{"compound": "MgTi3Co4 intermetallic", "space_group": "R-3m", "method": "PBEsol", "average DOS within approximately ±0.4 eV of the Fermi level [states/eV per atom]": 0.759, "spin polarisation in the vicinity of the Fermi level [%]": 20.82, "max. atomic spin moment m_s [Bohr magnetons]": 0.619}